Compound; Space group; Method; Atomic volume [A^3/atom]
SnSi4Ge2C3; No. 44; GGA-PBE; 15.4